DFT results

Task: estimate the r2SCAN result for a nearest-neighbor C_{Al}–Cl_{O} pair in corundum (aluminum(III) oxide) (charge 0, C1 symmetry, atom: the defect's C, with 2 O, 1 Cl and 1 Al as neighbours).
Answer: largest wavenumber from the one-atom partial Hessian (rest of the lattice frozen) 914 cm^-1, ν̃_E (intermediate-stiffness axis, all other atoms fixed) 800 cm^-1 and Einstein wavenumber along the softest principal axis (all other atoms fixed) 607 cm^-1

Q: What does RPBE at r2SCAN's lattice give for Be on Al's site next to a vacancy of N in wurtzite AlN (P63mc) (charge +2, Cs symmetry, atom: the defect's Be, with 3 N as neighbours)?
A: The largest wavenumber from the one-atom partial Hessian (rest of the 72-site supercell frozen, one k-point) is 713 cm^-1.

Task: estimate the r2SCAN result for a nearest-neighbor S_{C}–N_{i} pair in 4H-carborundum (4H polytype, charge -1, Cs symmetry, atom: the defect's N, with 4 Si as neighbours).
Answer: largest wavenumber from the one-atom partial Hessian (rest of the lattice frozen) 871 cm^-1, ν̃_E (intermediate-stiffness axis, all other atoms fixed) 745 cm^-1 and Einstein wavenumber along the softest principal axis (all other atoms fixed) 650 cm^-1